Simulation summary

DFT (PBEsol) predicts that the CrFe2Rh (100) surface (space group I4/mmm) (thickness t = 5.4 Å) (remark: doubtful) has a work function of 4.6 eV.
r2SCAN meta-GGA gives the (001) surface of Hf2CrN3 (space group Immm) (4.6 Å film) a work function of 3.7 eV.
r2SCAN meta-GGA gives the (010) surface of Y4ZnGa3 (space group Imm2) (10.7 Å film) a work function of 3.4 eV.
MS1 predicts that the (100) surface of TaAs2 (space group I4/mmm) (10.2 Å film) has a work function of 4.3 eV.